Calculated properties

crystal  space group  case  theory  remark  result
periclase (MgO)  -  gallium-titanium pair (Ga_Mg–Ti_Mg), charge -1, spin 1, about C2v symmetry, nucleus: O with 5 Mg at 2.08 to 2.12 Å and 1 Ti at 2.28 Å, 2.28 Å from the atom with the most spin, mean of 2 alike  PBEsol on HSE06 geometries  -  isotropic ¹⁷O hyperfine constant A_iso 1.18 MHz; axial component of the ¹⁷O hyperfine tensor, (A∥ − A_iso)/2 -1.11 MHz; ¹⁷O NQCC -0.58 MHz; Voronoi atomic spin population ρ 0.021 electrons
cubic Y2O3  Ia-3  Co on Y's site, charge +2, spin 3, on the Y site with 6 O at a mean 2.28 Å, about C1 symmetry, nucleus: O with 1 Co at 1.83 Å and 3 Y at 2.40 to 2.46 Å, 1.83 Å from the atom with the most spin  HSE06  a lower, rearranged state exists  isotropic ¹⁷O hyperfine constant A_iso -12.3 MHz; axial component of the ¹⁷O hyperfine tensor, (A∥ − A_iso)/2 -3.19 MHz; ¹⁷O NQCC -3.18 MHz; η 0.19; Voronoi atomic spin population ρ 0.376 electrons; atomic s spin population ρ_s (PAW sphere) 0.011 electrons